With PET-OMat-S (machine-learned potential), we obtain for orthorhombic IrPdSi2 (Pmc21) a bulk modulus of 177 GPa.
Calculations on Cs2Pb2Cl3I3 (P-4m2) with PBE yield a lowest optical phonon at the zone centre (negative if imaginary) of -82.93 cm⁻¹.
With LDA, we obtain for anatase-type SnO2 (I41/amd) (on the lattice of ZrO2) a mean distance to the nearest neighbour of 2.060 Å and a mean distance from the Sn site to its 6 nearest neighbours of 2.077 Å.
Calculations on orthorhombic Ni2PtPd (Pmmm) with PBE (remark: doubtful) yield a mean Fermi velocity of 2.411 10⁵ m/s.
With PET-OMat-S (machine-learned potential), we obtain for trigonal In2NP (P3m1) a volume of 21 Å³/atom.
With MACE-MPA-0 (machine-learned potential), we obtain for Mn5Fe3 (I4/mmm) a bulk modulus of 154 GPa.
Calculations on trigonal CaTiMoO6 (P312) (+2% uniaxial strain along [0001]) with B3LYP yield a calculated smallest direct gap of 4.500 eV.
Calculations on NaAgH2O2 (P21212) with PBE yield a mean electron mass of 1.71 m_e.
Calculations on LaLuO3 (P3m1) (-2% biaxial strain in the (0001) plane) with PET-OMat-S (machine-learned potential) yield a volume of 14 Å³/atom.
With PBEsol, we obtain for trigonal PbGe2C3 (P3m1) (on the lattice of PbSi2C3) a calculated smallest direct gap of 1.086 eV.
With RPBE, we obtain for hexagonal Ga2AlN3 (P63mc) (+3.38% shear strain between [0001] and [11-20]) a hole mass (harmonic mean over directions) of 0.555 m_e.
Calculations on C54 TiSi2 (Fddd) with WC yield a density of states within about 0.2 eV of the Fermi level of 0.373 states/eV per atom.
With LDA, we obtain for Al2AsSb (P-4m2) a bulk modulus of 64 GPa.
With r2SCAN, we obtain for orthorhombic CaSrHf2O6 (Pmm2) a mean electron mass of 0.64 m_e.
With PBE, we obtain for hexagonal TaN (P63/mmc) (remark: without LO-TO splitting) a top optical phonon of 652 cm-1.
Calculations on orthorhombic AuIn2Sn2 (Aea2) (+3% biaxial strain in the (001) plane) with PBEsol yield a lattice constant a of 6.464 Å, a lattice constant b of 6.740 Å, a lattice constant c of 11.21 Å, a density of 9.034 g/cm³, a mean distance to the nearest neighbour of 2.833 Å and a shortest distance from In to its first shell of neighbours of 2.836 Å.
With CHGNet 0.3.0 (machine-learned potential), we obtain for RuW7 (Im-3m) (-1.6% uniaxial strain along [111]) a volume of 16 Å³/atom.
Calculations on HfZrGe2O8 (C222) with r2SCAN yield a density of 6.103 g/cm³, a mean distance to the nearest neighbour of 1.925 Å, a lattice constant a of 5.400 Å, a lattice constant b of 10.13 Å, a lattice constant c of 5.401 Å and a mean distance from the Ge site to its 6 nearest neighbours of 1.923 Å.
With HSE06, we obtain for monoclinic SnGe4Si (P21) a calculated band gap of 0.6 eV.
With vdW-DF-cx+U, we obtain for LaTiNSe2 (I212121) (remark: doubtful) a density of states within about 0.2 eV of the Fermi level of 0.166 states/eV per atom.
With PBE, we obtain for Heusler LiAg2In a lowest optical phonon at the zone centre (negative if imaginary) of 84.01 cm⁻¹.
Calculations on monoclinic CdSnO2 (P21/m) with rev-vdW-DF2 yield a calculated band gap of 0.6 eV.
Calculations on orthorhombic CoAg3 (Cmmm) with SevenNet-0 (machine-learned potential) yield a lowest optical phonon at the zone centre (negative if imaginary) of -46.24 cm⁻¹.
Calculations on orthorhombic Ga4NPAs2 (Amm2) with PET-OMat-S (machine-learned potential) yield a volume of 20 Å³/atom.